DFT results

LuAlSi (space group Cmcm, No. 63), (110) top surface, current in that plane and perpendicular to [1-10], single crystal with fully diffuse surfaces by r²SCAN + a Boltzmann size-effect model (remark: not checked against measurements; its bulk resistivity comes from a calculation that missed its lab check) -> thin-film resistivity at 295 K and 5 nm thickness 41.0 uOhm cm, thin-film resistivity at 295 K and 10 nm thickness 27.6 uOhm cm, thin-film resistivity at 295 K and 20 nm thickness 20.4 uOhm cm
delafossite platinum cobalt oxide, (0001) top surface, current in that plane and perpendicular to [11-20], single crystal with fully diffuse surfaces by r²SCAN + a Boltzmann size-effect model (remark: not checked against measurements; its bulk resistivity comes from a calculation that missed its lab check) -> thin-film resistivity at 295 K and 5 nm thickness 2.81 uOhm cm, thin-film resistivity at 295 K and 10 nm thickness 2.56 uOhm cm, thin-film resistivity at 295 K and 20 nm thickness 2.45 uOhm cm
Pd3Be (space group Cmcm, No. 63), (111) top surface, current in that plane and perpendicular to [1-10], single crystal with fully diffuse surfaces by r²SCAN + a Boltzmann size-effect model (remark: not checked against measurements; its bulk resistivity comes from a calculation that missed its lab check) -> thin-film resistivity at 295 K and 5 nm thickness 19.7 uOhm cm, thin-film resistivity at 295 K and 10 nm thickness 14.2 uOhm cm, thin-film resistivity at 295 K and 20 nm thickness 10.9 uOhm cm
MoPt2-type WPt2, (111) top surface, current in that plane and perpendicular to [1-10], single crystal with fully diffuse surfaces by r²SCAN + a Boltzmann size-effect model (remark: not checked against measurements; its bulk resistivity comes from a calculation that missed its lab check) -> thin-film resistivity at 295 K and 5 nm thickness 59.4 uOhm cm, thin-film resistivity at 295 K and 10 nm thickness 47.9 uOhm cm, thin-film resistivity at 295 K and 20 nm thickness 41.7 uOhm cm